* orthorhombic ordered Ta0.5Nb0.5P (space group Imm2, orthorhombic), ordering with Imm2 symmetry, 50% of pairs unlike: PET-OMat-S+D3(BJ) (machine-learned potential) energy relative to the Imm2 ordering with 33% unlike pairs 0.179 meV/atom